monoclinic NbWMoTe6 (space group Cm) was studied in rVV10, where its density of states within about 0.2 eV of the Fermi energy equals 0.496 states/eV per atom.